- pyrite-type IrSe₂: revTPSS electronic density of states near the Fermi level (within about 0.4 eV) 0.718 states/eV per atom
- Ta₄V₆GeSi [P3̄m1, trigonal], (0001)-plane biaxial strain: -1%: r²SCAN electronic density of states near the Fermi level (within about 0.4 eV) 0.983 states/eV per atom, strain energy 2.708 meV per atom, average in-plane normal stress (+ tensile, − compressive) -3.280 GPa
- Ag₅PdAl₉ [R3, rhombohedral]: HSE12s+SOC electronic density of states near the Fermi level (within about 0.4 eV) 0.237 states/eV per atom
- La₄Ge₂SSe [Imma, orthorhombic], 62% unlike-species pairs, Imma ordering: PBEsol (remark: doubtful) electronic density of states near the Fermi level (within about 0.4 eV) 0.409 states/eV per atom
- AgCo₅Al₆ [Cmmm, orthorhombic]: WC electronic density of states near the Fermi level (within about 0.4 eV) 0.495 states/eV per atom, near-E_F spin polarization 15.34 %, largest atomic spin magnetic moment 0.478 Bohr magnetons
- MoTi₃S₆Se₂ [C2/m, monoclinic], using the MoSn₃S₆Se₂ cell parameters: r²SCAN electronic density of states near the Fermi level (within about 0.4 eV) 0.498 states/eV per atom
- anticotunnite Mg₂Ge, +1.6% (001) biaxial strain, out-of-plane dimension fixed: HSE06 electronic density of states near the Fermi level (within about 0.4 eV) 0.131 states/eV per atom
- SrLaAgZn [Pm], Pm order with 50% unlike pairs: r²SCAN electronic density of states near the Fermi level (within about 0.4 eV) 0.869 states/eV per atom, relative energy vs. Amm2 ordering -3.842 meV per atom